DFT results

1. monoclinic VMoSi4 (C2/m, #12): PET-OMat-S (machine-learned potential) cell volume per atom 13 Å3/atom